First-principles data

## V2FeB2 in P4/mbm, tetragonal
DFT-r2SCAN results
mean atomic volume: 9.4 Å^3/atom